Compound & System & Method & Distance between Gd and its nearest neighbor P in the +1 charge state [Å] & Magnitude of the Gd displacement from its lattice site for defect charge +1 [Å] & Distance between Gd and its nearest neighbor P in the 0 charge state [Å] & Magnitude of the Gd displacement from its lattice site for defect charge 0 [Å] \\
\hline
zinc-blende AlP & Gd$_{\mathrm{Al}}$ & r2SCAN & 2.64 & 0.58 & 2.63 & 0.20 \\